Computed values

With PBE+D3(BJ), we obtain for MoW3Se8 (space group Pm) a crystal density of 8.730 g/cm3, a mean distance to the closest neighbouring atom of 2.543 Å, an a of 5.908 Å, a b-axis lattice constant of 3.280 Å, a unit cell dimension c of 12.56 Å and a conventional unit cell angle β of 90.11 deg.